## Sc4Zn3Al (R-3m)
r2SCAN meta-GGA results
CIE L*: 77
CIE a*: 1
CIELAB yellow-blue coordinate b*: 4
CIELAB chroma: 4

## GeAsTe$_3$ (P$\bar{3}$1m)
r2SCAN+rVV10 results
band gap pressure coefficient: -61.5 meV/GPa
computed volume deformation potential of the band gap a$_V$: 1.49 eV
computed rate of change of the minimum vertical gap with the natural logarithm of volume: 3.32 eV
inverse volume compressibility: 24.2 GPa

## intermetallic Zr$_4$VZn$_3$ (P4/mmm)
r2SCAN meta-GGA results
magnetic moment per atom: 0.00 μB/atom

## hafnium zirconium selenide (HfZrSe$_6$) (Pm)
r2SCAN+rVV10 results
computed smallest direct gap: 0.84 eV
computed SOC-corrected band gap: 0.48 eV

## BiTeI (P6$_3$mc)
r2SCAN+rVV10 results
volume per atom: 38.5 Å³/atom

## intermetallic Fe$_3$Ni$_2$Pt$_2$ (C2/m)
r2SCAN meta-GGA results
size of the spin moment per iron atom with spin-orbit interaction included: 3.12 Bohr magnetons
size of the spin moment per nickel atom with spin-orbit interaction included: 0.76 Bohr magnetons
size of the spin moment per platinum atom with spin-orbit interaction included: 0.41 Bohr magnetons
net spin moment μ$_S$ from a spin-orbit calculation: 11.22 μB per formula unit

## YRuIn (P21/m)
r2SCAN meta-GGA results
volume per atom: 21.1 Å³/atom

## lithium cobalt chromium oxide (Li$_4$CoCr$_3$O$_8$) (P2/m)
r2SCAN+U results
mean Bader effective charge Q$_B$ of Li: 0.90 e
mean Bader effective charge Q$_B$ of Co: 1.46 e
mean Bader effective charge Q$_B$ of Cr: 1.82 e
mean Bader effective charge Q$_B$ of O: -1.32 e